According to r²SCAN+rVV10, the magnesium copper phosphide MgCuP (Pnma) has a weighted surface energy of the Wulff shape of 1.07 J/m², a relative area of the most exposed facet family in the Wulff construction of 30 %, a particle flatness (Wulff model) of 1.01, an elongation of the Wulff polyhedron of 1.19, a particle sphericity from the Wulff construction of 0.94 and a ΔEf (5 nm particle) of -0.392 eV atom⁻¹.

At the GGA-PBEsol level, the actinium niobium oxide AcNbO₄ (P2/c) shows a weighted surface energy of the Wulff shape of 0.69 J/m², a relative area of the most exposed facet family in the Wulff construction of 42 %, a particle flatness (Wulff model) of 1.08, an elongation of the Wulff polyhedron of 1.56, a particle sphericity from the Wulff construction of 0.87 and a ΔEf (5 nm particle) of -3.097 eV atom⁻¹.